{"formula": "NdCrO4", "sg": "I4_1/amd", "xc": "r²SCAN+U", "density [g/cm³]": 5.02, "energy above competing phases [meV/atom]": -4}
{"formula": "ZnHfF6", "sg": "P42/m", "xc": "HSE06", "calculated least direct gap [eV]": 8.60}
{"formula": "Ca2AsBr", "sg": "R-3m", "xc": "HSEsol", "magnetic moment [μB/atom]": 0.00}
{"formula": "Na2V4O9", "sg": "P4/n", "xc": "r²SCAN+U+rVV10", "magnetic moment [μB/atom]": 0.00}
{"formula": "Ra2GdBiO6", "sg": "P63mc", "xc": "r²SCAN", "remark": "the magnetic order is undecided", "largest atomic moment [μB]": 6.81, "magnetisation [T]": 0.45, "lead of parallel spins over the best other order [meV per magnetic atom]": 0.0}
{"formula": "NaFeBO3", "sg": "P6_3/m", "xc": "r²SCAN+U", "magnetic moment [μB/atom]": 0.00}
{"formula": "Mn2FeSi", "sg": "I-4m2", "xc": "r²SCAN", "formation energy [eV/atom]": -0.23}
{"formula": "Li2MgSiO4", "sg": "I-4", "xc": "PBEsol", "density [g/cm³]": 2.62}